DFT (LDA) gives a slab model of the (110) surface of MgZnTe2 (~11 Å thick, outermost Te replaced by Se) an ionization energy of 5.72 eV.
MS0 predicts that the (010) surface of Rb2PdO2 (Immm) (12.3 Å film) has an ionization energy of 2.23 eV.